According to r2SCAN+rVV10, H2 adsorbed on amorphous SiO2 with 4.1 OH per nm², carrying the product of O-H* + Ru(C6H6)(chd) → O-Ru(C6H6)(chd·H)* (1.45 nm² of surface per supercell) (remark: not checked against measurements; one patch of a glass that a learned potential made; the precursor's own reaction is doubtful; the reference surface relaxed to a lower form; the slab has a lower form) has a molecular adsorption energy (negative if bound) of -0.09 eV.